## amorphous InGaZnO4, H atom (of a hydroxyl; nearest O at 0.967 and 2.44 Å; its O has Zn at 1.98 Å (which has 5 O), Zn at 2.14 Å (5 O), In at 2.36 Å (6 O)) at interstitial H (charge -1; as a hydroxyl; nearest metals Zn at 2.5 Å, Zn at 2.5 Å, Ga at 2.7 Å, In at 2.9 Å and Ga at 3.0 Å)
LAK on r2SCAN geometries results
remark: such values missed their lab check, which had only other elements; a learned potential made the glass; it may ionize in a larger cell; metals trap two of the electrons, and in HSE06 such forms are almost never as stable as charge +1
quadrupole coupling C_Q of ²H: 0.302 MHz
field-gradient asymmetry η: 0.03